HSE06 gives substitutional terbium on the bismuth site (Tb_Bi) in stibnite-type BiSbSe3 (remark: 4f levels left out) a (2+/0) transition level above the valence band of 0.53 eV and a (2+/0) transition level below the conduction band of 0.81 eV.